First-principles data

gas-phase dissociation Ru(allyl)Br(CO) → Ru(allyl)(CO) + Br; PBE0-D3(BJ)//ωB97X-D3(BJ) (remark: not checked against measurements); bond strength (BDE, 0 K): 3.47 eV
the gas-phase dissociation Pt(PF3)3 → Pt(PF3)2 + PF3; B2GP-PLYP-D3(BJ)//ωB97X-D3(BJ) (remark: not checked against measurements); bond strength (BDE, 0 K): 1.42 eV
the gas-phase dissociation SiHBr3 → SiHBr2 + Br; CCSD(T)//ωB97X-D3(BJ) (remark: not checked against measurements); bond strength (BDE, 0 K): 3.86 eV
gas-phase dissociation Ta(iPr)F4 → TaF4 + iPr; PBE0-D3(BJ)//ωB97X-D3(BJ) (remark: not checked against measurements); bond strength (BDE, 0 K): 2.62 eV
vapor-phase elimination of atomic Cl from PbCl<sub>3</sub> to give PbCl<sub>2</sub>; ωB97M-V//ωB97X-D3(BJ) (remark: not checked against measurements); bond strength (BDE, 0 K): 1.07 eV
gas-phase dissociation Mo(EtCp)(CO)(NO) → Mo(EtCp)(CO) + NO; B2GP-PLYP-D3(BJ)//ωB97X-D3(BJ) (remark: not checked against measurements; spin-contaminated); bond strength (BDE, 0 K): 3.92 eV
gas-phase dissociation HfCp2Br → HfCp2 + Br; PBE0-D3(BJ)//ωB97X-D3(BJ) (remark: not checked against measurements; a ground state's spin is unsure); bond strength (BDE, 0 K): 4.75 eV
Mo(CO)4 + CO dissociation channel of the isolated Mo(CO)5 molecule; PBE0-D3(BJ)//ωB97X-D3(BJ) (remark: not checked against measurements); bond strength (BDE, 0 K): 1.69 eV
W(PF<sub>3</sub>)<sub>3</sub>(g) dissociating to W(PF<sub>3</sub>)<sub>2</sub>(g) and PF<sub>3</sub>(g); PBE0-D3(BJ)//ωB97X-D3(BJ) (remark: not checked against measurements); bond strength (BDE, 0 K): 2.99 eV
gas-phase dissociation ZrPhCl3 → ZrCl3 + Ph; ωB97M-V//ωB97X-D3(BJ) (remark: not checked against measurements); bond strength (BDE, 0 K): 3.41 eV
the gas-phase dissociation Ir(MeCp)2 → Ir(MeCp) + MeCp; ωB97M-V//ωB97X-D3(BJ) (remark: not checked against measurements); bond strength (BDE, 0 K): 4.64 eV
gas-phase dissociation InCl2(NEtMe) → InCl2 + NEtMe; ωB97M-V//ωB97X-D3(BJ) (remark: not checked against measurements); bond strength (BDE, 0 K): 2.37 eV
gas-phase dissociation HfCpCl → HfCl + Cp; B2GP-PLYP-D3(BJ)//ωB97X-D3(BJ) (remark: not checked against measurements; a ground state's spin is unsure; spin-contaminated); bond strength (BDE, 0 K): 4.75 eV
Sb(OH)<sub>3</sub>(g) dissociating to Sb(OH)<sub>2</sub>(g) and OH(g); CCSD(T)//ωB97X-D3(BJ) (remark: not checked against measurements); bond strength (BDE, 0 K): 3.92 eV
the gas-phase dissociation SiMe(CF3) → SiMe + CF3; B2GP-PLYP-D3(BJ)//ωB97X-D3(BJ) (remark: not checked against measurements); bond strength (BDE, 0 K): 3.05 eV
ZrCl(NH<sub>2</sub>)<sub>2</sub>(g) dissociating to ZrCl(NH<sub>2</sub>)(g) and NH<sub>2</sub>(g); ωB97M-V//ωB97X-D3(BJ) (remark: not checked against measurements; a ground state's spin is unsure); bond strength (BDE, 0 K): 4.59 eV